{"formula": "a-InGaZnO4 model prepared by cooling at 270 K/ps", "case": "O atom (bonded to 2 In, 1 Ga and 1 Zn; to 2 In and 1 Ga without the defect; 3.73 Å from the defect) at an O vacancy holding one H (charge +1; as H on metal; the missing O was bonded to 1 In and 2 Zn; nearest metals Zn at 1.8 Å, In at 2.2 Å, Zn at 2.3 Å, In at 2.8 Å and Ga at 3.1 Å)", "xc": "r2SCAN meta-GGA", "remark": "not checked against measurements; a learned potential made the glass; includes a lasting rearrangement of the glass; without the cell's charged background, about 0.2 eV higher per unit of positive charge; with the core hole its sign may differ", "initial-state O 1s binding-energy shift (relative to its element's mean in the defect-free film) [eV]": -0.06, "initial-state O 1s binding-energy shift (relative to the same atom without the defect) [eV]": 0.14}
{"formula": "amorphous phase of In-Ga-Zn-O with 1:2:1 cation stoichiometry", "case": "O atom (bonded to 1 In and 2 Ga; to 1 In, 2 Ga and 1 Zn without the defect; 3.45 Å from the defect) at interstitial H (charge +1; as a hydroxyl; nearest metals Zn at 2.3 Å, Ga at 2.5 Å, In at 2.7 Å, Zn at 2.8 Å and Ga at 3.0 Å)", "xc": "r2SCAN meta-GGA", "remark": "not checked against measurements; a learned potential made the glass; includes a lasting rearrangement of the glass; without the cell's charged background, about 0.2 eV higher per unit of positive charge; with the core hole its sign may differ", "initial-state O 1s binding-energy shift (relative to its element's mean in the defect-free film) [eV]": -0.07, "initial-state O 1s binding-energy shift (relative to the same atom without the defect) [eV]": 0.03}
{"formula": "amorphous In-Ga-Zn oxide (In:Ga:Zn = 2:2:1)", "case": "O atom (bonded to 1 In and 2 Ga; 3.66 Å from the defect) at interstitial H (charge -1; as a hydroxyl; nearest metals Ga at 2.4 Å, Zn at 2.6 Å, Zn at 2.6 Å, In at 2.8 Å and Ga at 2.9 Å)", "xc": "r2SCAN meta-GGA", "remark": "not checked against measurements; a learned potential made the glass; it may ionize in a larger cell; metals trap two of the electrons, and in HSE06 such forms are almost never as stable as charge +1; without the cell's charged background, about 0.2 eV higher per unit of positive charge; with the core hole its sign may differ", "initial-state O 1s binding-energy shift (relative to its element's mean in the defect-free film) [eV]": 0.41, "initial-state O 1s binding-energy shift (relative to the same atom without the defect) [eV]": 0.17}
{"formula": "amorphous form of Ga2O3", "case": "O atom (bonded to 3 Ga; to 2 Ga without the defect; 3.56 Å from the defect) at interstitial H (charge -1; as a hydroxyl; nearest metals Ga at 2.4 Å, Ga at 2.4 Å, Ga at 2.8 Å, Ga at 3.0 Å and Ga at 3.3 Å)", "xc": "r2SCAN meta-GGA", "remark": "not checked against measurements; a learned potential made the glass; metals trap two of the electrons, and in HSE06 such forms are almost never as stable as charge +1; includes a lasting rearrangement of the glass; without the cell's charged background, about 0.2 eV higher per unit of positive charge; with the core hole its sign may differ", "initial-state O 1s binding-energy shift (relative to its element's mean in the defect-free film) [eV]": -0.32, "initial-state O 1s binding-energy shift (relative to the same atom without the defect) [eV]": 0.20}
{"formula": "a-InZnO (In:Zn = 1:3)", "case": "O atom (bonded to 3 In and 1 Zn; to 3 In and 2 Zn without the defect; 2.68 Å from the defect) at an O vacancy holding two H (charge 0; as two H on metals; the missing O was bonded to 3 In and 1 Zn; nearest metals In at 2.1 Å, Zn at 2.1 Å, In at 2.2 Å, In at 2.6 Å and Zn at 2.9 Å)", "xc": "r2SCAN meta-GGA", "remark": "not checked against measurements; a learned potential made the glass; with the core hole its sign may differ", "initial-state O 1s binding-energy shift (relative to its element's mean in the defect-free film) [eV]": -0.34, "initial-state O 1s binding-energy shift (relative to the same atom without the defect) [eV]": -0.29}
{"formula": "amorphous phase of In-Ga-Zn-O with 2:1:1 cation stoichiometry", "case": "O atom (bonded to 2 In and 1 Ga; 2.94 Å from the defect) at an O vacancy holding one H (charge +1; as H on metal; the missing O was bonded to 4 In; nearest metals In at 2.0 Å, In at 2.3 Å, In at 2.5 Å, In at 2.7 Å and In at 3.6 Å)", "xc": "r2SCAN meta-GGA", "remark": "not checked against measurements; a learned potential made the glass; without the cell's charged background, about 0.2 eV higher per unit of positive charge; with the core hole its sign may differ", "initial-state O 1s binding-energy shift (relative to its element's mean in the defect-free film) [eV]": -0.03, "initial-state O 1s binding-energy shift (relative to the same atom without the defect) [eV]": -0.02}
{"formula": "amorphous In-Ga-Zn oxide (In:Ga:Zn = 3:1:2)", "case": "O atom (bonded to 1 Ga and 3 Zn; 3.08 Å from the defect) at interstitial H (charge -1; as H on metal; nearest metals Zn at 1.7 Å, Ga at 1.8 Å, In at 2.6 Å, Ga at 3.2 Å and Zn at 3.2 Å)", "xc": "r2SCAN meta-GGA", "remark": "not checked against measurements; a learned potential made the glass; usually not the lowest form at this charge; without the cell's charged background, about 0.2 eV higher per unit of positive charge; with the core hole its sign may differ", "initial-state O 1s binding-energy shift (relative to its element's mean in the defect-free film) [eV]": -0.50, "initial-state O 1s binding-energy shift (relative to the same atom without the defect) [eV]": -0.06}
{"formula": "a-InGaO (In:Ga = 1:1)", "case": "O atom (bonded to 1 In and 2 Ga; 3.70 Å from the defect) at interstitial H (charge +1; as a hydroxyl; nearest metals In at 2.7 Å, In at 2.7 Å, In at 2.9 Å, Ga at 2.9 Å and In at 3.0 Å)", "xc": "r2SCAN meta-GGA", "remark": "not checked against measurements; a learned potential made the glass; without the cell's charged background, about 0.2 eV higher per unit of positive charge; with the core hole its sign may differ", "initial-state O 1s binding-energy shift (relative to its element's mean in the defect-free film) [eV]": 0.41, "initial-state O 1s binding-energy shift (relative to the same atom without the defect) [eV]": 0.00}